DFT results

Formula	Space group	System	Theory	Result
tricobalt tetraselenide	P3̄m1, #164	-	r2SCAN+rVV10	exfoliation energy 35.9 meV/Å²; exfoliation energy per unit area without the van der Waals term 12.2 meV/Å²
KLa₂SbTe₂	P3̄m1, #164	start: r²SCAN	GW (G0W0@r2SCAN)	theoretical band gap 1.14 eV